With PBE, we obtain for ScNb3Re2 (Imm2) a ΔHf of -0.14 eV/atom.

Calculations on Si₄GeC₃ (No. 215) with LDA yield a cell volume per atom of 12.5 Å³/atom.

With PBEsol, we obtain for IrNi (No. 123) a density ρ of 16.95 g/cm3, an average nearest-neighbor distance ⟨dNN⟩ of 2.569 angstrom, a mean separation ⟨d⟩ between iridium and its 12 closest neighbors of 2.592 angstrom and a mean separation ⟨d⟩ between nickel and its 12 closest neighbors of 2.592 angstrom.

Calculations on a neutral missing molybdenum atom (next to 6 Se) in MoWSe₃Te (No. 156) (36-atom simulation cell) with LDA (remark: doubtful) yield a net spin magnetization integrated over the cell of 0.365 Bohr magnetons and a maximum atom-resolved spin moment of 0.071 Bohr magnetons.

Calculations on the (101) facet of Bi₂O₂Te (No. 139) (d_slab = 3.8 Å) with PBEsol yield an EA of 3.78 eV.

With MACE-MPA-0 (machine-learned potential), we obtain for Bh PtCo a lowest ω_opt(Γ) (< 0 if imaginary) of 133.8 cm⁻¹.

With PBE, we obtain for the (001) facet of alpha-PbF₂ (d_slab = 3.9 Å) an ionization energy of 6.78 eV.

Calculations on the (110) facet of 3C-GaP (d_slab = 7.8 Å) with LDA yield a theoretical direct gap Eg,dir of 1.733 eV. When bulk GaP (sphalerite, F-43m) is measured, the smallest direct gap is 2.9 eV.